DFT results

ScZr2NiAu2Al3 (Amm2) by r²SCAN => Re(ε) at 633 nm 1.9, ε2 at 633 nm 22
Tl₂PbP₂O₇ (R32, #155) by HSE => computed band gap 3.59 eV